crystal & system & functional & remark & result \\
\hline
O vacancy with added H near the interface of SiO2 on the polar faces of GaN & 0.7 Å deep in a-SiO$_2$ on Ga-face GaN (0001), interface 1 & r2SCAN & one site in one model; includes a wider rearrangement of the stack; the same calculation in HSE06 missed its lab check & E$_t$ − E$_v$ (+1/-1), GaN 1.98 eV \\
D019 AlLa$_3$ & at the r2SCAN equilibrium geometry & PBEsol + Boltzmann transport with a constant mean free path & the same calculation in r2SCAN missed its lab check; a component's sign depends on the scattering that is assumed & ordinary low-field Hall coefficient R$_H$ for B ∥ a at 295 K (negative for electrons) -0.399 ×10⁻¹⁰ m³/C; ordinary Hall resistivity per unit field ρ$_H$/B at 295 K for weak B along c (negative for electron-like conduction) -3.64 ×10⁻¹⁰ m³/C; ordinary ⟨R$_H$⟩ (295 K, B → 0, orientation average) -1.48 ×10⁻¹⁰ m³/C \\
amorphous HfO$_2$ with 6.7 OH groups/nm² & surface Hf atom (bonded to 6 O, and to N of the adsorbate; 1.4 Å below the adsorbate-free surface's top heavy atom) beside intact adsorbed HfCp(NMe2)3, surface coverage 0.84 nm⁻² & HSE06 ΔSCF on r2SCAN+rVV10 geometries & its lab check passed, but had no case like this; one small patch, and a learned potential made the glass; at best metastable, as a reacted form is lower; a bond of the surface opens; less sure for a transition metal in a compound & Hf 4f7/2 chemical shift referenced to the substrate's own Hf 4f7/2 line 0.57 eV \\
Si adatom on Si-terminated W5Si3-type W5Si3(100) & non-reconstructed surface, lowest-γ termination & PBEsol & the same calculation in r2SCAN missed its lab check on pure metals' adatoms; a lower path may exist & E$_m$ (⊥ [001]) 1.08 eV; Q$_⊥$ (E$_f$ + E$_m$) for diffusion perpendicular to [001], stoichiometric crystal at 300 °C 1.64 eV \\
amorphous InZnO_x (In/Zn = 2/1) & O atom (bonded to 3 In; 2.88 Å from the defect) at interstitial H (charge +1; as a hydroxyl; nearest metals In at 2.4 Å, In at 2.7 Å, In at 2.8 Å, In at 2.9 Å and In at 3.3 Å) & r2SCAN & such values missed their lab check; a learned potential made the glass & oxygen-17 quadrupolar coupling C_Q 3.94 MHz; quadrupolar asymmetry 0.83 \\
Cu2O(100) with 5.6 bridging OH per nm² (a model of copper's native oxide) & butanal adsorbed, 1.43 nm² cell & r2SCAN+rVV10 & not checked against measurements & adsorption energy of the intact molecule, negative when bound -0.75 eV \\
isolated neutral Ca–Lu diatomic system & for the lowest-energy unrestricted determinant found & scalar-relativistic CCSD(T) & unlike r2SCAN's & net unpaired electron count at an internuclear distance of 0.6 Å 1; net unpaired electron count at an internuclear distance of 2.8 Å 3 \\
amorphous InGaZnO_x (In/Ga/Zn molar ratio 3/1/2) & Ga atom (bonded to 4 O; 3.75 Å from the defect) at interstitial H (charge -1; as H on metal; nearest metals In at 1.7 Å, In at 3.1 Å, In at 3.3 Å, Ga at 3.6 Å and Zn at 3.7 Å) & r2SCAN & not checked against measurements; a learned potential made the glass; usually not the lowest form at this charge; without the cell's charged background, about 0.2 eV higher per unit of positive charge; with the core hole its sign may differ & initial-state Ga 1s core-level shift (CLS) from the mean Ga binding energy in the defect-free film 0.04 eV; ΔE$_B$(Ga 1s, initial state) with respect to the same site in the defect-free cell -0.14 eV \\